Simulation summary

Q: What does r²SCAN give for a Ga atom (bonded to 4 O at 1.85 to 1.87 Å) in a-InGaZnO (In:Ga:Zn = 1:3:2) (defect-free, quenched sample 1) (remark: such values missed their lab check; a learned potential made the glass)?
A: The C_Q(⁷¹Ga) is 22.3 MHz and the quadrupole asymmetry parameter η is 0.71.

Q: What does HSE06 on r2SCAN geometries give for a Ga atom (bonded to 4 O; 3.39 Å from the defect) at an O vacancy (charge +2; the missing O was bonded to 1 In, 1 Ga and 1 Zn; nearest metals Zn at 2.3 Å, Ga at 2.7 Å, In at 3.0 Å, In at 3.1 Å and Ga at 3.4 Å) in a-InGaZnO (In:Ga:Zn = 2:1:2) (remark: such values missed their lab check; a learned potential made the glass)?
A: The C_Q(⁷¹Ga) is 19.3 MHz.

Task: estimate the r²SCAN result for a Ga atom (bonded to 4 O; to 5 O without the defect; 3.78 Å from the defect) at an O vacancy holding one H (charge -1; as H on metal; the missing O was bonded to 2 In and 1 Ga; nearest metals Ga at 1.6 Å, In at 1.9 Å, In at 2.3 Å, In at 3.2 Å and Zn at 3.3 Å) in amorphous In-Ga-Zn oxide (In:Ga:Zn = 1:2:1) (remark: such values missed their lab check; a learned potential made the glass; metals trap two of the electrons, and in HSE06 such forms are almost never as stable as charge +1).
Answer: C_Q(⁷¹Ga) 21.3 MHz and quadrupole asymmetry parameter η 0.87

Task: estimate the HSE06 on r2SCAN geometries result for a Ga atom (bonded to 5 O; 2.99 Å from the defect) at interstitial H (charge +1; as a hydroxyl; nearest metals Ga at 2.2 Å, Ga at 2.3 Å, Ga at 2.6 Å, Ga at 2.9 Å and Ga at 2.9 Å) in Ga$_{2}$O$_{3}$ in the amorphous state (remark: such values missed their lab check; a learned potential made the glass; includes a lasting rearrangement of the glass).
Answer: C_Q(⁷¹Ga) -21.2 MHz

Task: estimate the LAK on r2SCAN geometries result for a Ga atom (bonded to 4 O; 3.72 Å from the defect) at interstitial H (charge -1; as a hydroxyl; nearest metals Ga at 2.6 Å, Zn at 2.6 Å, Zn at 2.7 Å, In at 3.0 Å and Ga at 3.2 Å) in InGaZnO$_{4}$ in the amorphous state (remark: such values missed their lab check; a learned potential made the glass; it may ionize in a larger cell; metals trap two of the electrons, and in HSE06 such forms are almost never as stable as charge +1; includes a lasting rearrangement of the glass).
Answer: C_Q(⁷¹Ga) 22.6 MHz

Q: What does LAK on r2SCAN geometries give for a Ga atom (bonded to 4 O; 3.94 Å from the defect) at an O vacancy holding two H (charge 0; as two H on metals; the missing O was bonded to 2 Ga and 1 Zn; nearest metals Ga at 1.8 Å, Zn at 1.9 Å, Ga at 2.2 Å, Zn at 3.2 Å and Ga at 3.2 Å) in amorphous gallium zinc oxide with an atomic Ga:Zn ratio of 1:1 (remark: such values missed their lab check; a learned potential made the glass)?
A: The C_Q(⁷¹Ga) is 20.9 MHz.

Task: estimate the r²SCAN result for a Ga atom (bonded to 4 O; 3.74 Å from the defect) (the lower in coupling of 2 such) at an O vacancy holding one H (charge +1; as H on metal; the missing O was bonded to 1 In and 2 Zn; nearest metals Zn at 1.8 Å, Zn at 1.9 Å, In at 2.8 Å, Zn at 2.8 Å and Zn at 3.3 Å) in a-InGaZnO (In:Ga:Zn = 1:1:2) (remark: such values missed their lab check; a learned potential made the glass).
Answer: C_Q(⁷¹Ga) -13.8 MHz and quadrupole asymmetry parameter η 0.60

Task: estimate the r²SCAN result for a Ga atom (bonded to 5 O at 1.82 to 2.22 Å) in amorphous indium gallium oxide with an atomic In:Ga ratio of 1:1 (defect-free, quenched sample 2) (remark: such values missed their lab check; a learned potential made the glass; the sign means little, as η is near 1).
Answer: C_Q(⁷¹Ga) -23.0 MHz and quadrupole asymmetry parameter η 0.94

Task: estimate the HSE06 on r2SCAN geometries result for a Ga atom (bonded to 4 O; 3.70 Å from the defect) at an O vacancy (charge 0; the missing O was bonded to 1 In and 2 Ga; nearest metals In at 1.5 Å, Ga at 1.8 Å, Ga at 2.5 Å, Ga at 3.4 Å and Ga at 3.7 Å) in amorphous indium gallium oxide with an atomic In:Ga ratio of 1:5 (remark: such values missed their lab check; a learned potential made the glass).
Answer: C_Q(⁷¹Ga) 16.1 MHz

Q: What does r²SCAN give for a Ga atom (bonded to 4 O; 3.81 Å from the defect) at interstitial H (charge -1; as a hydroxyl; nearest metals Ga at 2.3 Å, Zn at 2.8 Å, Ga at 3.0 Å, Ga at 3.1 Å and Ga at 3.1 Å) in amorphous gallium zinc oxide with an atomic Ga:Zn ratio of 5:1 (remark: such values missed their lab check; a learned potential made the glass; metals trap two of the electrons, and in HSE06 such forms are almost never as stable as charge +1)?
A: The C_Q(⁷¹Ga) is 12.2 MHz and the quadrupole asymmetry parameter η is 0.79.

Task: estimate the LAK on r2SCAN geometries result for a Ga atom (bonded to 4 O; 3.30 Å from the defect) at an O vacancy holding one H (charge -1; as H on metal; the missing O was bonded to 2 In and 2 Ga; nearest metals Ga at 2.0 Å, In at 2.2 Å, In at 2.4 Å, Ga at 2.5 Å and Ga at 3.3 Å) in amorphous indium gallium oxide with an atomic In:Ga ratio of 3:1 (remark: such values missed their lab check; a learned potential made the glass; it may ionize in a larger cell; metals trap two of the electrons, and in HSE06 such forms are almost never as stable as charge +1; includes a lasting rearrangement of the glass).
Answer: C_Q(⁷¹Ga) 8.7 MHz

Task: estimate the LAK on r2SCAN geometries result for a Ga atom (bonded to 4 O; 3.32 Å from the defect) at interstitial H (charge +1; as a hydroxyl; nearest metals Ga at 2.4 Å, Ga at 2.4 Å, Ga at 2.7 Å, Ga at 2.8 Å and Ga at 3.0 Å) in amorphous In-Ga oxide (In:Ga = 1:2) (remark: such values missed their lab check; a learned potential made the glass; includes a lasting rearrangement of the glass).
Answer: C_Q(⁷¹Ga) -17.3 MHz

Q: What does LAK on r2SCAN geometries give for a Ga atom (bonded to 4 O; to 5 O without the defect; 2.24 Å from the defect) at an O vacancy holding one H (charge +1; as H on metal; the missing O was bonded to 1 In, 2 Ga and 1 Zn; nearest metals Ga at 2.0 Å, Ga at 2.2 Å, Zn at 2.2 Å, In at 2.6 Å and Ga at 2.9 Å) in a-InGaZnO (In:Ga:Zn = 2:3:1) (remark: such values missed their lab check; a learned potential made the glass; includes a lasting rearrangement of the glass; the sign means little, as η is near 1)?
A: The C_Q(⁷¹Ga) is 15.5 MHz.

Q: What does HSE06 on r2SCAN geometries give for a Ga atom (bonded to 4 O; 2.36 Å from the defect) at interstitial H (charge +1; as a hydroxyl; nearest metals Ga at 2.4 Å, In at 2.7 Å, Ga at 2.8 Å, In at 2.8 Å and In at 2.8 Å) in amorphous In-Ga-Zn oxide (In:Ga:Zn = 4:2:3) (remark: such values missed their lab check; a learned potential made the glass)?
A: The C_Q(⁷¹Ga) is -19.0 MHz.

Q: What does r²SCAN give for a Ga atom (bonded to 4 O; 2.29 Å from the defect) at interstitial H (charge -1; as a hydroxyl; nearest metals Ga at 2.3 Å, Zn at 2.4 Å, Ga at 2.7 Å, Ga at 2.8 Å and Zn at 2.9 Å) in amorphous gallium zinc oxide with an atomic Ga:Zn ratio of 1:2 (remark: such values missed their lab check; a learned potential made the glass; metals trap two of the electrons, and in HSE06 such forms are almost never as stable as charge +1)?
A: The C_Q(⁷¹Ga) is 21.0 MHz and the quadrupole asymmetry parameter η is 0.86.

Q: What does r²SCAN give for a Ga atom (bonded to 4 O at 1.78 to 1.90 Å) in a-InGaZnO (In:Ga:Zn = 2:2:1) (defect-free, quenched sample 4) (remark: such values missed their lab check; a learned potential made the glass)?
A: The C_Q(⁷¹Ga) is -25.8 MHz and the quadrupole asymmetry parameter η is 0.44.

Q: What does LAK on r2SCAN geometries give for a Ga atom (bonded to 4 O and 1 H; to 4 O without the defect; 1.79 Å from the defect) at interstitial H (charge -1; as H on metal; nearest metals Zn at 1.6 Å, Ga at 1.8 Å, Ga at 2.7 Å, Ga at 3.4 Å and Ga at 3.4 Å) in a-InGaZnO (In:Ga:Zn = 1:4:1) (remark: such values missed their lab check; a learned potential made the glass; usually not the lowest form at this charge)?
A: The C_Q(⁷¹Ga) is 9.8 MHz.

Task: estimate the r2SCAN with semicore states result for a Ga atom (bonded to 6 O at 1.94 to 2.11 Å) in amorphous In-Ga oxide (In:Ga = 2:1) (defect-free, quenched sample 2) (remark: such values missed their lab check; a learned potential made the glass).
Answer: C_Q(⁷¹Ga) 18.4 MHz